When a two-dimensional structure of Nb3S3TeSe2 is calculated with DFT-r2SCAN (remark: doubtful: the cell and its end members may not have kept one structure), the mixing enthalpy ΔH_mix with respect to NbSSe and NbSTe in the same 2D structure is -1.850 meV atom⁻¹.